HfGe2SiO8 (space group I-4m2) by AM05 (remark: doubtful: it includes the strain energy of another functional's geometry) → energy of formation -2.13 eV/atom
O8P2SrZr (space group P-3) by BLYP → mean electron mass 0.89 m_e